Task: estimate the LAK on r2SCAN geometries result for a Zn atom (bonded to 4 O; 2.86 Å from the defect) at an O vacancy (charge +2; the missing O was bonded to 1 Ga and 3 Zn; nearest metals Zn at 2.1 Å, Ga at 2.3 Å, Zn at 2.5 Å, Zn at 2.7 Å and Zn at 2.9 Å) in amorphous Ga-Zn mixed oxide with a molar Ga-to-Zn ratio of 1:2 (remark: such values missed their lab check; a learned potential made the glass; includes a lasting rearrangement of the glass).
Answer: ⁶⁷Zn quadrupolar coupling constant C_Q -20.2 MHz

Q: What does HSE06 on r2SCAN geometries give for a Zn atom (bonded to 4 O; 3.52 Å from the defect) at interstitial H (charge +1; as a hydroxyl; nearest metals Ga at 2.4 Å, Zn at 2.4 Å, Ga at 3.0 Å, Zn at 3.1 Å and Zn at 3.5 Å) in amorphous Ga-Zn mixed oxide with a molar Ga-to-Zn ratio of 1:1 (remark: such values missed their lab check; a learned potential made the glass)?
A: The ⁶⁷Zn quadrupolar coupling constant C_Q is -27.8 MHz.

Task: estimate the r2SCAN meta-GGA result for a Zn atom (bonded to 4 O; 3.98 Å from the defect) at interstitial H (charge -1; as H on metal; nearest metals Zn at 1.5 Å, Zn at 2.0 Å, Zn at 2.7 Å, Zn at 2.8 Å and Zn at 3.0 Å) in amorphous Ga-Zn oxide (Ga:Zn = 1:5) (remark: such values missed their lab check; a learned potential made the glass; usually not the lowest form at this charge).
Answer: ⁶⁷Zn quadrupolar coupling constant C_Q 23.8 MHz and quadrupolar asymmetry 0.19

Task: estimate the r2SCAN meta-GGA result for a Zn atom (bonded to 5 O; 3.86 Å from the defect) at interstitial H (charge +1; as a hydroxyl; nearest metals Zn at 2.2 Å, Zn at 2.4 Å, Zn at 2.6 Å, Zn at 2.7 Å and In at 2.8 Å) in amorphous In-Zn oxide (In:Zn = 1:5) (remark: such values missed their lab check; a learned potential made the glass).
Answer: ⁶⁷Zn quadrupolar coupling constant C_Q 18.8 MHz and quadrupolar asymmetry 0.45